Simulation summary

- low-density a-SiO2, one Ne atom, single-cell bottleneck, center-to-nearest-atom distance 2.93 Å in the pristine glass, closest approach 2.95 Å between Ne and O: PBE0-D3(BJ) on r2SCAN+rVV10 geometries (remark: not checked against measurements; the glass is a bond-switching model; a lower path may be missing; the top is approximate, as no saddle converged) permeation barrier (highest point on the lowest-barrier path through the glass, relative to the free gas) -0.05 eV, diffusion activation energy ED (maximum along the most favourable pathway through the glass, measured from the most stable site) 0.01 eV
- bare (110) face of molybdenum, reaction Mo(C6H6)2 → C12H11Mo* + H* (by C-H scission) at a full inhibitor layer of butanethiol (bound by BuSH → C4H9S* + ½ H2; 5.9 per nm²), in-plane cell area 1.54 nm², pressure of the gas 10 Pa: transition-state theory on rev-vdW-DF2//r2SCAN+rVV10 (remark: not checked against measurements; from a constrained structure, not a true saddle; the inhibitors move aside, over an unknown barrier; with estimated vibrations) Arrhenius activation energy Ea with the adsorbed state as initial state, T = 250 °C 6.63 eV, log10 of the forward rate constant from the adsorbed state (s⁻¹) at 250 °C -52.1
- amorphous In-Ga-Zn oxide (In:Ga:Zn = 1:1:4), Ga atom (bonded to 4 O; 3.56 Å from the defect) at an O vacancy (charge +2; the missing O was bonded to 1 In, 1 Ga and 1 Zn; nearest metals Ga at 1.9 Å, In at 2.1 Å, Zn at 2.3 Å, Zn at 3.2 Å and Zn at 3.3 Å): r2SCAN (remark: such values missed their lab check; a learned potential made the glass; includes a lasting rearrangement of the glass; the sign means little, as η is near 1) gallium-71 quadrupolar coupling C_Q 16.6 MHz, asymmetry parameter of the nuclear quadrupole interaction 0.97
- Ru(0001) surface covered by disordered RuO2 with 3.8 OH/nm² (Ru native-oxide model), tricarbonyl(trimethylenemethane)ruthenium adsorbed, in-plane cell area 1.57 nm², pressure of the gas 10 Pa: transition-state theory on r2SCAN+rVV10 (remark: not checked against measurements; includes a change of the surface's moments; one patch of a glass that a learned potential made; the adsorbed molecule has a nearly broken bond) log10(θ) at adsorption-desorption equilibrium for the intact molecule, 250 °C, reactions ignored -5.3
- otherwise H-covered Si(001)-2×1, reaction C2H4(g) → C2H4* (addition to dangling bonds; one C atom bonds to each site) at the two atoms of one dimer (bare Si and bare Si), 2.36 nm² cell: r2SCAN+rVV10 (remark: not checked against measurements) reactant adsorption energy (negative if bound) -0.67 eV, reaction energy from separated reactants to product -2.42 eV
- gaseous AsMe2(NEt2): PBE0-D3(BJ) molecular dipole 0.97 D, E(HOMO) -6.05 eV, computed E_gap (HOMO-LUMO) 5.85 eV, ZPVE 559.4 kJ mol⁻¹, standard molar entropy S°_m(298 K) 453 J/(mol K), harmonic frequency of the strongest IR band 3121 cm⁻¹
- oxygen-vacancy–sulfur complex near the interface of an amorphous HfO2 film on amorphous InGaZnO4, in the amorphous InGaZnO4, 0.8 Å away from interface 1: r2SCAN (remark: one site in one model; a nearby site is lower; a lower state of another sort isn't counted; includes a wider rearrangement of the stack; a lower structure may be missing; the passivant doesn't stay bonded at the defect; not checked against measurements) sulfur binding energy (positive when bound, relative to the free atom) for EF at the top of the valence band of amorphous InGaZnO4 5.63 eV, binding energy of S relative to a free S atom (positive if bound), Fermi level at midgap of amorphous InGaZnO4 4.12 eV
- the reactant complex of the gas-phase oxidative addition Ru(tmm)(CO)2 + CH3CH2I → Ru(C2H5)(tmm)I(CO)2, singlet; tmm: trimethylenemethane: PW6B95-D3(BJ)//ωB97X-D3(BJ) (remark: not checked against measurements) enthalpy minus the summed enthalpies of the isolated reactants, all at 298 K -98.0 kJ mol⁻¹